| crystal | symmetry | case | theory | result |
|---|---|---|---|---|
| Sn₂Cu₂Pd | P-6m2 | - | LDA | density of states within about 0.4 eV of the Fermi energy 0.320 states/eV per atom |
| PtY₃Mg₃Si₂(10-10) slab | P-62m | d_slab = 18.6 Å | HSE06 | density of states within about 0.2 eV of the Fermi energy 0.253 states/eV per atom |
| GaHg₂CuTe₃S | Cm | - | r2SCAN | calculated density 6.849 g/cc; mean nearest-neighbor separation 2.504 Å; cell length a 8.575 Å; b 8.641 Å; cell length c 7.521 Å; interaxial angle β in the conventional cell 124.3 ° |
| SrKSb | P6₃/mmc | - | MACE-MPA-0 (machine-learned potential) | Hill shear modulus 14.36 GPa; E_Hill 35.73 GPa; stiffness matrix element C11 39.32 GPa; stiffness matrix element C12 17.40 GPa; stiffness matrix element C13 13.99 GPa; stiffness matrix element C33 40.05 GPa |
| Ta₂CN | P-3m1 | - | optB88-vdW | density of states within about 0.4 eV of the Fermi energy 0.454 states/eV per atom |
| IrV₂C(11-20) slab | P6₃/mmc | d_slab = 7.1 Å | r2SCAN+SOC | electron work function 4.24 eV |
| BaNiZnAs2 | I-4m2 | (100) surface, 6.1 Å film | vdW-DF | electron work function 3.53 eV |
| Mo₂C | P-31m | - | r2SCAN+SOC | density of states within about 0.2 eV of the Fermi energy 0.622 states/eV per atom |
| Zr₃HfMgN₅ | Cm | - | PBEsol | density of states within about 0.4 eV of the Fermi energy 0.218 states/eV per atom; ΔH_mix relative to MgHf₄N₅ (I4/m) and MgZr₄N₅ (I4/m) -1.095 meV per atom |
| Ta2Ni2GeSi | Pmc21 | Ga substituting for Si, 1 in 4 | PET-OMat-S (machine-learned potential) | substitution energy E_sub 1.17 eV |
| ThNa₂As₂ | P-3m1 | - | PBEsol | static dielectric constant κ 21.8 |
| Bi₂Sn₂Ca(001) slab | Cmcm | d_slab = 6.9 Å | PBEsol | mean nearest-neighbor separation 3.186 Å; z_max − z_min of the slab's atomic positions 4.835 Å; minimum nearest-neighbour distance 3.059 Å |